Computed values

crystal  case  theory  remark  isotropic ²⁷Al hyperfine coupling a [MHz]  axial ²⁷Al hyperfine coupling b (A∥ = a + 2b) [MHz]
α-alumina  carbon at the aluminum position complexed with nitrogen at the oxygen position, charge -1, spin 1/2, about C1 symmetry, nucleus: Al with 6 O at 1.75 to 2.13 Å, 3.12 Å from the atom with the most spin  PBEsol on HSE06 geometries  this charge is never the stable one; the isotropic part lacks core polarization  26.5  1.59
w-aluminum nitride  arsenic at the aluminum position, charge -1, spin 1/2, about Cs symmetry, nucleus: Al with 4 N at 1.88 to 1.90 Å, 5.07 Å from the atom with the most spin, mean of 2 alike  r2SCAN on HSE06 geometries  this charge is never the stable one; the isotropic part lacks core polarization  11.4  0.84